Calculated properties

With DD-RSH-CAM, we obtain for iridium replacing hafnium in HfO2 (space group Pca2_1) a nearest-neighbour distance d_NN of Ir (neighbour: O), charge -5 of 2.04 Å and a distance of the Ir atom from the lattice site, charge -5 of 1.28 Å.